- Au4Al (space group I4/m), neutral Al vacancy, 25-atom cell: DFT-PBEsol density of states N(E) averaged over approximately E_F ± 0.4 eV 0.292 states/eV per atom
- ZrNiGa (space group P-62m), Hf at the Zr position, substituted fraction x = 1/9: r2SCAN+SOC density of states N(E) averaged over approximately E_F ± 0.4 eV 0.426 states/eV per atom